First-principles data

formula & case & method & remark & log_10 k(300 °C) for barrier crossing by the adsorbed reactant (k in s⁻¹) & log_10 k(400 °C) for barrier crossing by the adsorbed reactant (k in s⁻¹) \\
\hline
α-cristobalite SiO2(101) with 4.9 single silanols per nm² & reaction O-SiHCl(OH)* + H2O → O-SiH(OH)2* + HCl (co-reactant's ligand exchange; following O-H* + SiHCl3 → O-SiHCl2* + HCl and then O-SiHCl2* + H2O → O-SiHCl(OH)* + HCl; the grafted Si is bonded to one O of the surface), 1.63 nm² cell & transition-state theory on rev-vdW-DF2//r²SCAN+rVV10 & r2SCAN+rVV10 missed its lab check on barriers; a higher saddle may lie on the way & 2.6 & 3.9 \\